Calculated properties

V<sub>3</sub>TiZr<sub>2</sub>O<sub>2</sub> [Imm2] was studied in PET-OMat-S (machine-learned potential) (remark: doubtful: the cell and its end members may not have kept one structure), where its enthalpy of mixing ΔH<sub>mix</sub> from the Cmmm end members ZrTi<sub>2</sub>O and ZrV<sub>2</sub>O equals -14.20 meV atom⁻¹.